Calculated properties

* thallium indium chloride (TlIn5Cl6) in C2/m, #12: r2SCAN+rVV10 electrons per atom (filled shells, Cl 3p) 5.4, band centre from the valence band top (filled shells, Cl 3p) -3.55 eV
* Hg(AsF6)Br in P1: r2SCAN+SOC valence spin splitting 13 meV, valence spin splitting coefficient α 0.11 eV Å, conduction spin splitting 0.00 meV, conduction spin splitting coefficient α 0.10 eV Å
* Zn2(O2)F4 in C2/m, #12: r2SCAN+rVV10 elastic constant (C44) 6.4 GPa, elastic constant (C55) 6.9 GPa, elastic constant (C66) 32.0 GPa, elastic constant (C15) 1.1 GPa, elastic constant (C25) -1.0 GPa, elastic constant (C35) 1.2 GPa
* potassium lithium thallium antimonide (K2LiTlSb2) in Ibam, #72: r2SCAN+rVV10 interband onset 0.87 eV, sunlight absorbed by an opaque piece 64 %, daylight through a 10 nm film 46 %, width of hyperbolic range 0.00 eV, mean interband ε2 from 800 to 2500 nm 5.2